Calculated properties

Crystal; Symmetry; System; expt.; Method; Result
FO3SrV; #146; -; -; DFT (r2SCAN); calculated minimum direct band gap 3.69 eV
Ga2N3Si; #44; -; -; DFT (r2SCAN); calculated minimum direct band gap 3.26 eV
Cu2S2SeSi; #44; -; -; hybrid DFT (HSE06); calculated minimum direct band gap 1.34 eV
Pt3Al2Se6; Pnnm; no spin; -; r²SCAN+rVV10; calculated minimum direct band gap 1.21 eV
Rb2AgO(NO3); Pmm2; -; -; hybrid DFT (HSE06); calculated minimum direct band gap 1.61 eV
zirconium(IV) nitride; #12; -; "Zr3N4 (cubic Th3P4 type, I-43d): band gap = 1.6 eV (direct; spectroscopy combined with theory, soft X-ray spectroscopy)"; hybrid DFT (HSE06); calculated minimum direct band gap 1.73 eV
Ba2CuO2(BO3); Pnma; no spin; -; DFT (r2SCAN); calculated minimum direct band gap 1.09 eV
O3SrTc; #36; -; -; hybrid DFT (HSE06); calculated minimum direct band gap 2.78 eV
Be4CCaN2; #166; -; -; hybrid DFT (HSE06); calculated minimum direct band gap 3.28 eV
Au2SiTe3; #1; without spin polarization; -; r²SCAN+rVV10; calculated minimum direct band gap 0.31 eV
AgCuO2; C2/m; -; -; hybrid DFT (HSE06); "calculated minimum direct band gap 1.88 eV; calculated E_g^SOC 1.10 eV; calculated density 6.40 g/cm³; energy above the lowest-energy combination of other phases 112 meV atom⁻¹"
ordered Mg0.5Zn0.5Se; #33; -; -; hybrid DFT (HSE06); "calculated minimum direct band gap 3.03 eV; calculated density 4.15 g/cm³; energy above the lowest-energy combination of other phases 10 meV atom⁻¹"
FeO3Sb; #160; -; -; r²SCAN+U+rVV10; calculated minimum direct band gap 2.74 eV
CrVF8; P1; -; -; r²SCAN+U+rVV10; calculated minimum direct band gap 1.46 eV
Be13Si2P6; I-43m; -; -; hybrid DFT (HSE06); calculated minimum direct band gap 0.96 eV
Li2MnO6Si; #11; -; -; hybrid DFT (HSE06); calculated minimum direct band gap 2.67 eV
O5Sc2Tc; #15; -; -; hybrid DFT (HSE06); "calculated minimum direct band gap 2.82 eV; calculated E_g^SOC 2.46 eV"
Ge2MoN4; P63; -; -; DFT (r2SCAN); calculated minimum direct band gap 1.14 eV
MnSc2O4(OH); P1; -; -; hybrid DFT (HSE06); calculated minimum direct band gap 3.10 eV
BBe2LiO4; #121; -; -; DFT (r2SCAN); calculated minimum direct band gap 7.73 eV
PtSeO5; P3; -; -; r²SCAN+rVV10; calculated minimum direct band gap 1.78 eV
Al4O8W; #14; -; -; hybrid DFT (HSE06); "calculated minimum direct band gap 1.01 eV; calculated density 5.93 g/cm³; energy above the lowest-energy combination of other phases 47 meV atom⁻¹"
diindium tritelluride; #160; -; In2Te3 (F-43m): smallest direct gap = 1.14 eV (298 K); r²SCAN+rVV10; calculated minimum direct band gap 0.92 eV
Sr2Be3Sc2B2O11; I-4m2; -; -; hybrid DFT (HSE06); calculated minimum direct band gap 5.78 eV